DFT results

Ba₆Ge₂₅ clathrate by DFT-PBE -> formation energy -0.30 eV per atom
half-Heusler ErPdBi by OFR2 -> formation energy -1.00 eV per atom